DFT results

β-Si₃N₄(0001) with 6.0 × 10¹⁴ cm⁻² OH and 6.0 × 10¹⁴ cm⁻² NH, reaction O-H* + Hf(NMe2)4 → O-Hf(NMe2)3* + HNMe2 (Hf(NMe2)4 = tetrakis(dimethylamido)hafnium) at a full inhibitor layer of (dimethylamino)trimethylsilane (bound by SiMe3(NMe2) + H* → SiC3H9* + C2H7N; 2.0 per nm²), less one molecule per cell,, 1.50 nm² surface unit cell, gas-phase pressure of 10 Pa by transition-state theory on HSE06-D3(BJ)//r2SCAN+rVV10 (remark: not checked against measurements; from a constrained structure, not a true saddle; the slab has a lower form; with estimated vibrations) -> Arrhenius activation energy of the reaction from the adsorbed state (250 °C) 0.15 eV, log10 of the rate constant of the reaction from the adsorbed state in s⁻¹ (250 °C) 11.7, log10 of the reverse rate constant in s⁻¹ (250 °C) 4.7, log10 of the reaction probability per collision (250 °C) 0.0
Ti(OiPr)4 adsorbed on hydroxylated bixbyite Y2O3(111), with 3.1 bridging OH per nm², adsorbed as the whole molecule, 0.52 per square nanometre by HSE06-D3//r2SCAN+rVV10 (remark: not checked against measurements) -> adsorption energy (negative if bound) -3.43 eV
epitaxial In₀.₅Ga₀.₅As constrained to the in-plane lattice of its InP(001) substrate, model's 40 P atoms bonded to four In in the InP in a stack by PBEsol on HSE06 geometries (remark: atoms' shifts narrowly missed their lab check; one small model of the interface; the alloy is an ordered stand-in) -> mean initial-state P 2p binding-energy shift (relative to the mean line inside the InP) 0.00 eV, lowest initial-state P 2p binding-energy shift (relative to the mean line inside the InP) 0.00 eV, highest initial-state P 2p binding-energy shift (relative to the mean line inside the InP) 0.01 eV
monoclinic (P21/c) ZrO2 with Ti on 6.25% of the cation sites, clamped to the polar phase's (111) plane at -1% biaxial strain, in its own lowest orientation, one quasi-random Zr30Ti2O64 cell by DFT (PBEsol) (remark: not checked against measurements; the monoclinic phase is strongly distorted) -> shortest edge of the pseudocubic cell 5.054 Å, middle edge of the pseudocubic cell 5.157 Å, longest edge of the pseudocubic cell 5.368 Å
pair of neutral Mg and Re atoms in vacuum, lowest-lying state found, measured from the free-atom dissociation limit by scalar-relativistic r2SCAN (remark: not checked against measurements; lacks spin-orbit coupling, which matters here) -> interaction energy (0.9 Å apart) 167.1 eV, interaction energy (1 Å apart) 108.8 eV, interaction energy (1.1 Å apart) 71.02 eV, interaction energy (1.2 Å apart) 46.34 eV, interaction energy (1.3 Å apart) 30.85 eV, interaction energy (1.4 Å apart) 21.02 eV
reaction NH₃* + I* → NH₂* + HI* on Al-terminated Al₃Ta(110) by rev-vdW-DF2 -> N-H distance in the transition state (breaking bond) 1.71 Å, H-I distance in the transition state (forming bond) 1.75 Å, magnitude of the transition state's imaginary frequency (rigid slab) 367 cm-1, net Bader charge on the adsorbate in the transition state -0.86 e, zero-point correction to the forward barrier -0.18 eV
bare TiSi₂ (001) substrate (C54 phase), C atom (bonded to H, 2 C and Ru, and to Ti of the surface; C-C 1.44 Å, C-Ru 2.22 Å, C-surface Ti 2.52 Å) of intact adsorbed RuCp2, areal coverage of 0.64 per square nanometer by PBEsol ΔSCF on r2SCAN+rVV10 geometries (remark: its lab check passed, but had no case like this; the thin slab distorts; the surface is metastable, as it has a lower form; partly dissociated, with a bond stretched by over 18%) -> core-level C 1s binding energy (from the Fermi level, calibrated to one measured line) 285.22 eV
the sublimation Ga2(C6H12NO)2(Me)4(s) → Ga2(C6H12NO)2(Me)4(g) (C6H12NO has SMILES CC([O-])=NC(C)(C)C), molecular crystal, space group P-1, hypothetical packing copied from the Al analogue by r2SCAN-D4//rev-vdW-DF2 (remark: the same calculation in rev-vdW-DF2 missed its lab check on differences between like compounds; a free molecule has an imaginary mode) -> static sublimation energy (no vibrations) 113.8 kJ/mol, sublimation enthalpy at 298 K 106.7 kJ/mol, D4 dispersion part of the static sublimation energy 80.5 kJ/mol
gaseous SnMe3(OMe), name: methoxotrimethyltin by r2SCAN-D4//ωB97X-D3(BJ) (remark: not checked against measurements; the ion is at best metastable) -> adiabatic electron affinity -0.15 eV, anion vertical detachment energy 1.31 eV
clean Ru(0001), reaction Ru(chd)(CO)3 → C9H7O3Ru* + H* (by C-H scission; Ru(chd)(CO)3 = tricarbonyl(1,3-cyclohexadiene)ruthenium) at a full inhibitor layer of acetic acid (bound by AcOH → C2H3O2* + ½ H2; 7.6 per nm²), 1.57 nm² surface unit cell, gas-phase pressure of 10 Pa by transition-state theory on rev-vdW-DF2//r2SCAN+rVV10 (remark: not checked against measurements; a surface atom is drawn up, over an unknown barrier; from a constrained structure, not a true saddle; the final products' energy is unknown; the inhibitors move aside, over an unknown barrier; with estimated vibrations) -> log10 of the net rate per site in s⁻¹, ignoring competing reactions (150 °C) -70.9, log10 of the net rate per site in s⁻¹, ignoring competing reactions (250 °C) -58.1, log10 of the net rate per site in s⁻¹, ignoring competing reactions (350 °C) -49.4
clean Mo(110), reaction Hf(MeCp)2Me(OMe) → Hf(MeCp)2(OMe)* + Me* (Hf(MeCp)2Me(OMe) = methoxo(methyl)bis(methylcyclopentadienyl)hafnium), 1.12 nm² surface unit cell, gas-phase pressure of 10 Pa by transition-state theory on rev-vdW-DF2//r2SCAN+rVV10 (remark: this method missed its lab check on sticking probabilities; crowded by its periodic images; the adsorbed molecule has a nearly broken bond; with estimated vibrations) -> Arrhenius activation energy of the reaction from the adsorbed state (250 °C) 0.94 eV, log10 of the rate constant of the reaction from the adsorbed state in s⁻¹ (250 °C) 3.4
oxidative addition reaction Ir(acac)(CO) + SiH₄ → IrH(SiH₃)(acac)(CO) in the gas phase, acac: acetylacetonate by collision theory for hard spheres 5 Å across (remark: not checked against measurements; no saddle was found, and the real rate may be far lower; may be far slower at low pressure) -> log10 of an upper bound on the rate constant in cm³ molecule⁻¹ s⁻¹ (100 °C, high-pressure limit) -9.4, log10 of an upper bound on the rate constant in cm³ molecule⁻¹ s⁻¹ (200 °C, high-pressure limit) -9.3, log10 of an upper bound on the rate constant in cm³ molecule⁻¹ s⁻¹ (300 °C, high-pressure limit) -9.3, log10 of an upper bound on the rate constant in cm³ molecule⁻¹ s⁻¹ (400 °C, high-pressure limit) -9.3
reaction Ru(CH3C(CH2)C(CH2)CH2)(CO)3* → Ru(CO)3* + CH3C(CH2)C(CH2)CH2* on Ru/Si-terminated CsCl-type RuSi(110) by rev-vdW-DF2 (remark: this method missed its lab check) -> activation barrier from the adsorbed reactant 0.81 eV
gaseous N2H, name: diazenyl radical by B2GP-PLYP-D3(BJ)//ωB97X-D3(BJ) (remark: not checked against measurements; the neutral has a lower form) -> vertical ionization energy 9.27 eV, adiabatic electron affinity (the anion is in loosely held pieces) 0.95 eV
tetragonal titanium trialuminide (TiAl₃) in I4/mmm, #139, one C atom captured by the Al monovacancy, the lowest of the inequivalent Al sites, C next to 2 Ti and 3 Al, including the vacancy's formation, C taken from diamond, removed Al referred to the pure element by RPBE on rescaled r2SCAN geometries (remark: not checked against measurements) -> solution energy (without zero-point energy) 2.22 eV
Te-doped 3C-SiC (F-43m) with 6.25% of the Si sites substituted (3.0×10²¹ cm⁻³), without spin-orbit coupling, periodic arrangement of neutral dopant atoms, undoped bulk r2SCAN cell dimensions by LAK on r2SCAN geometries (remark: the same calculation in HSE06 missed its lab check) -> optical effective mass (undoped host with as many electrons in rigid bands) 0.470 m_e, unscreened plasma energy (undoped host with as many electrons in rigid bands) 4.21 eV